Calculated properties

Within hybrid DFT (HSE06), NdTeCl (P4/nmm) (remark: 4f levels left out) is found to have a calculated E_gap of 1.00 eV. PbBiMnO4 (P2_1) was studied in r2SCAN+U, where its maximum local magnetic moment equals 3.40 μ_B, its μ_0M equals 0.41 T and its E(lowest non-FM order) − E(FM) equals 3 meV per magnetic atom.